Calculated properties

| compound | space group | functional | spin-splitting energy ΔE (VB) [meV] | linear spin-splitting coefficient for holes [eV Å] | conduction band spin-splitting energy [meV] | spin-splitting coefficient α for conduction electrons [eV Å] |
|---|---|---|---|---|---|---|
| La3As2O7Br | P42/mnm | r2SCAN+SOC | 0.00 | 0.00 | 0.00 | 0.00 |